Compound & Symmetry & Method & Volume [Å³ per atom] \\
\hline
orthorhombic AlMg$_{6}$SbTe$_{7}$Zn & No. 28 & r2SCAN+rVV10 & 32.1 \\